With transition-state theory on r2SCAN+rVV10, we obtain for the reaction AlH3(NMe3) → AlH2(NMe3)* + H* (AlH3(NMe3) = trihydrido(trimethylamine)aluminium) at a full inhibitor layer of (dimethylamino)trimethylsilane (bound by SiMe3(NMe2) → SiC5H14N* + ½ H2; 1.9 per nm²), less one molecule per cell, on Ru (0001), bare (1.57 nm² cell, gas at 10 Pa) (remark: not checked against measurements; an unconfirmed saddle; with estimated vibrations) a log10 of the reactive sticking probability at 250 °C of 0.0. With transition-state theory on optB88-vdW//r2SCAN+rVV10, we obtain for the reaction O-H* + Cu(dmap)2 → O-Cu(dmap)* + Hdmap (Cu(dmap)2 = bis(1-dimethylamino-2-propoxo)copper) on amorphous SiO2 with 4.1 OH per nm² (1.45 nm² cell, gas at 10 Pa) (remark: r2SCAN+rVV10 missed its lab check on sticking probabilities; no saddle was found; one patch of a glass that a learned potential made; the slab has a lower form) a log10 of the reactive sticking probability at 250 °C of 0.0. With transition-state theory on rev-vdW-DF2//r2SCAN+rVV10, we obtain for the reaction Ru(EtCp)2 → C14H17Ru* + H* (by C-H scission, on the surface's metal atoms; Ru(EtCp)2 = bis(ethylcyclopentadienyl)ruthenium) at a full inhibitor layer of diethyl sulfide (bound by Et2S → C2H5S* + C2H5*; 2.2 per nm²), less one molecule per cell, on bare TiN(100) (1.78 nm² cell, gas at 10 Pa) (remark: not checked against measurements; no saddle was found; the inhibitors move aside, over an unknown barrier; the products lie above the transition state; with estimated vibrations) a log10 of the reactive sticking probability at 250 °C of -6.4. Calculations on the reaction MoF6 → MoF4* + F* + F* at a full inhibitor layer of ethanol (bound by EtOH → C2H5O* + ½ H2; 5.9 per nm²) on Mo (110), bare (1.54 nm² cell, gas at 10 Pa) with transition-state theory on rev-vdW-DF2//r2SCAN+rVV10 (remark: not checked against measurements; an upper limit; the inhibitors move aside, over an unknown barrier; with estimated vibrations) yield a log10 of the reactive sticking probability at 400 °C of 0.0. With transition-state theory on optB88-vdW//r2SCAN+rVV10, we obtain for the reaction Mo(cht)(CO)3 → Mo(cht)(CO)2* + CO* (Mo(cht)(CO)3 = tricarbonyl(cycloheptatriene)molybdenum) at a full inhibitor layer of 3-hexyne (bound by hexyne → C6H9* + ½ H2; 3.4 per nm²), less one molecule per cell, on W (110), bare (1.48 nm² cell, gas at 10 Pa) (remark: not checked against measurements; from a constrained structure, not a true saddle; the rate leaves out the wait in a deeper state, so may be far too fast; the top may be a constrained point on the way into the layer; with estimated vibrations) a log10 of the reactive sticking probability at 250 °C of -4.3.